Calculated properties

Y₆As₂P₃Bi (No. 5) was studied in vdW-DF3-opt2 (remark: doubtful: it includes the strain energy of another functional's geometry), where its energy of mixing from Y6As5Bi and Y6P5Bi in the C2/m structure equals 4.940 meV/atom.